Simulation summary

At the vdW-DF2 level, HBr adsorbed on the clean Al(111) surface (coverage 0.91 per nm², reacted: split into Br (on Al) and H (on Al), 1 Br-H bond opened) (remark: the same calculation in r2SCAN+rVV10 missed its lab check; other products may be lower) shows a reactive adsorption energy relative to the gas-phase molecule (negative = exothermic) of -1.50 eV. At the harmonic transition-state theory on RPBE//rev-vdW-DF2 level, the reaction SiH2CH3* → CH3* + SiH2* on Ir(111) (remark: only an estimate, as no saddle converged; a reactant or product has no intact minimum) shows a log10(k_rev/s⁻¹) at 300 °C, per site at unit coverages of 6.7. At the HISS level, Rh on Al's site in α-Al2O3 (R-3c) (net spin 1 μB at charge -1 and 2 μB at charge -2) (remark: such values missed their lab check) shows a vertical emission energy for radiative capture of an electron by the defect in charge state -1 of 0.91 eV, an optical ionization energy (vertical) for electron detrapping from charge -2 of 4.38 eV, a vertical luminescence energy for valence-band hole capture, initial defect charge -2 of 5.06 eV and an E_abs for hole photoemission to the valence band from q = -1 (vertical) of 8.54 eV. At the r²SCAN on r²SCAN+rVV10 geometries level, a C atom (in C8H10O2Ru; bonded to O and Ru, and to 3 Co of the surface; one of 2 alike) of the adsorbed product of the step Ru(dmbd)(CO)3 → Ru(dmbd)(CO)2* + CO* (dmbd = 2,3-dimethylbutadiene) on Co(0001) (clean surface) (coverage = 1.19/nm2) (remark: the product may have lower forms) shows a Bader atomic charge q(C) in the electronic ground state of 0.47 e, a Bader charge of C with the core hole (hole charge included) of -0.23 e and a gain in QTAIM electron population of the adsorbate due to the core hole (exaggerates the charge transfer) of 1.07.